Compound, Space group, System, Method, Remark, Result
GaNi₂ReTi₂, P-3m1, (11-20)-oriented surface, RPBE, "on (11−20), with the saddle 0.73 eV below the gas", RPBE energy barrier for dissociative chemisorption of CO(g) 0.00 eV
Cu₇Si₂, Cmcm, -, r²SCAN, -, D_calc 7.96 g/cm³; ΔE vs. competing phases 41 meV/atom; cohesive energy (E_coh) 4.10 eV/atom; DOS at the Fermi level 0.29 per eV per atom
CsHf₁₂Ga₃C₆Bi₆, P-62m, -, r2SCAN+rVV10, -, net magnetic moment μ 0.00 μB/atom
Ga₂Rh₃Nb, P4/nmm, (001)-oriented surface, "RPA, on RPBE's structures", -, hydrogen adsorption energy in the random phase approximation -0.28 eV
Al₃Au₂Ge, R3m, -, r²SCAN, -, D_calc 8.27 g/cm³; cohesive energy (E_coh) 3.90 eV/atom; DOS at the Fermi level 0.213 per eV per atom
Mo₈CuNa₁₅O₃₂, R-3m, -, r²SCAN, -, bulk modulus 62 GPa
TiGa₂KSbO₈, P4₂/m, -, r²SCAN, -, atomic volume 11.8 Å^3/atom
ZrTaSi4, F222, -, r²SCAN, -, D_calc 6.92 g/cm³; ΔE vs. competing phases 82 meV/atom; cohesive energy (E_coh) 5.85 eV/atom; DOS at the Fermi level 0.19 per eV per atom
LiZnBe3AsTe3, P3m1, -, r²SCAN, -, D_calc 4.78 g/cm³; ΔE vs. competing phases 76 meV/atom; cohesive energy (E_coh) 3.14 eV/atom
Sn₂Cu₃NaO₆, C2/m, -, HSEsol, -, enthalpy of formation -1.32 eV/atom
RbCs₃H₂, R-3m, -, r2SCAN+rVV10, -, sliding barrier ΔE_slide 0.48 meV Å⁻²; sliding barrier ΔE_slide (larger value if there are two inequivalent gaps) 0.48 meV Å⁻²
In₁₆Ni₁₈RbCsSb₄, R3m, -, r2SCAN+rVV10, -, particle elongation (Gibbs–Wulff construction) 1; particle flatness (Wulff model) 2.91; Wulff area fraction of the main facet family 57 %; area-weighted mean surface energy from the Wulff construction 0.71 J/m2; formation energy E_f of 5 nm NPs -0.091 eV/atom; ECS sphericity 0.76
La3Mg3Ni2Cu, P-62m, "(30-31) surface, no spin", r²SCAN, -, surface energy per unit area 0.97 J/m2
Al₂MgTe₂Se₂, R-3m, -, HSE06+D3, -, calculated energy band gap 2.58 eV
MoAlSi, P3212, (11-21) surface, r²SCAN, -, vacuum work function 4.52 eV
AlZn₈Mg₇OF₃₁, Cm, -, HSE, -, calculated energy band gap 5.47 eV
BeNdSiBN₄, P31c, (10-10)-oriented surface, r²SCAN, 4f levels left out, ionization potential 5.74 eV
Ga₄LaGe₂, C2, (201)-oriented surface, r²SCAN, -, surface energy per unit area 0.42 J/m2
Al₂BaTe₄, Fddd, -, r2SCAN+rVV10, -, net magnetic moment μ 0.00 μB/atom
SnAgNaTe₂, P4/nmm, -, r2SCAN+rVV10, -, enthalpy of formation -0.49 eV/atom
Li20Sr10GeSi8O36(O2)2, P1, -, HSE, -, calculated energy band gap 5.30 eV
RaHo₂ThO₁₂H₁₂, P-6, -, HSE, 4f levels left out, calculated energy band gap 5.39 eV
Ni₄CuO₅, Pnnm, -, r2SCAN+U, -, net magnetic moment μ 0.00 μB/atom
V₂SrF₁₂, C2/c, -, r2SCAN+U+rVV10, -, calculated direct gap Eg^dir 3.42 eV
Hf₄Y₃KSb₂Te₂O₂₄, P-3, -, r²SCAN, -, shear elastic modulus 48 GPa; Young's modulus (Y) 124 GPa
MnNb₂Zr₃Ge₃, Pmmn, (001)-oriented surface, r²SCAN, -, vacuum work function 3.16 eV
HfPb₂O₄, P4₂/mbc, -, HSE, -, calculated energy band gap 3.22 eV
Bi₇BePd₁₆, P-1, -, GGA-PBEsol, -, atomic volume 17.6 Å^3/atom
CaP₂O₆, C2/c, (110)-oriented surface, band alignment in G0W0 (on r2SCAN's bands), -, ionisation energy of the most stable surface (G₀W₀) 9.39 eV; electron affinity χ of the lowest-energy surface from G_0W_0 -0.08 eV
Ag₅LaBa₂Se₆, C2/m, -, r2SCAN+rVV10, -, bulk modulus 51 GPa
ZnOHF, Pnma, -, "derived from HSE06, and from the study of self-trapping (r2SCAN, with the carrier's self-interaction removed), with any spin-orbit correction", -, "calculated bandgap with any SOC correction, minus the depth of the hole polaron level 3.13 eV"
PbRb₈Br₇, P-43m, -, r2SCAN+rVV10, -, atomic volume 40.7 Å^3/atom